Calculated properties

Formula & Case & Functional & Remark & ΔE^f (q = +1, E$_F$ = E$_v$, σ ∥ [100], ε = +1%) [meV] \\
\hline
sinoite (Si$_2$N$_2$O) & (B$_\text{Si}$ + O$_\text{N}$) complex, lowest-energy configuration for each charge state & HSE06 & the supercell may bias an open shell's anisotropy; a charge isn't stable at this strain; not checked against measurements & 58 \\